| crystal | symmetry | system | functional | remark | result |
|---|---|---|---|---|---|
| TiMo<sub>2</sub> | I4/mmm, tetragonal | - | r²SCAN | - | N(E) within ~0.2 eV of E<sub>F</sub> 0.778 states/eV per atom; mean Fermi speed 4.892 10⁵ m/s |
| Au5Cu | - | (010) film, about 8 Å thick ({11-20} on the underlying hexagonal axes), with Ag for the outermost Au | PBEsol | doubtful | N(E) within ~0.2 eV of E<sub>F</sub> 0.388 states/eV per atom |
| Ti<sub>2</sub>Nb<sub>3</sub>N<sub>5</sub> | C2/m, monoclinic | (001) slab, 19.4 Å thick film | r2SCAN+D3(BJ)-ATM | - | N(E) within ~0.2 eV of E<sub>F</sub> 0.369 states/eV per atom |
| ZrW<sub>4</sub>Mo<sub>5</sub> | P4/mmm, tetragonal | (110) slab, 4.5 Å thick film | PBEsol | - | N(E) within ~0.2 eV of E<sub>F</sub> 1.054 states/eV per atom |
| ordered Mg<sub>0.8</sub>Zn<sub>0.2</sub>Ag | - | slab model of the (110) surface, around 9 angstroms thick, outermost magnesium swapped out for cadmium | optB88-vdW | doubtful | N(E) within ~0.2 eV of E<sub>F</sub> 0.283 states/eV per atom |
| Ca3Mg2Al | P4/mmm | (110) surface, 10.8 Å film | mTASK | - | N(E) within ~0.2 eV of E<sub>F</sub> 0.675 states/eV per atom |
| MgSc<sub>5</sub>Ir<sub>4</sub> | P4/mmm, tetragonal | - | r²SCAN | - | N(E) within ~0.2 eV of E<sub>F</sub> 0.298 states/eV per atom |
| PdAuSnBi | P3m1 | (11-20) surface, 6.4 Å film | SCAN+rVV10 | doubtful | N(E) within ~0.2 eV of E<sub>F</sub> 0.643 states/eV per atom |
| WCo<sub>3</sub>Al<sub>2</sub> | P4/mmm, tetragonal | - | r²SCAN | - | N(E) within ~0.2 eV of E<sub>F</sub> 0.397 states/eV per atom |
| Nb<sub>6</sub>WPt | I4/mmm, tetragonal | - | LDA | - | N(E) within ~0.2 eV of E<sub>F</sub> 0.768 states/eV per atom |
| Ru<sub>3</sub>RhAl<sub>4</sub> | P4/mmm, tetragonal | (110) slab, 4.2 Å thick film | r2SCAN+SOC | - | N(E) within ~0.2 eV of E<sub>F</sub> 1.073 states/eV per atom |
| Pd2ZnIn2 | - | (100) film, about 10 Å thick (on the ordered crystal's own axes), with Tl for the outermost In | HISS+SOC | - | N(E) within ~0.2 eV of E<sub>F</sub> 0.360 states/eV per atom |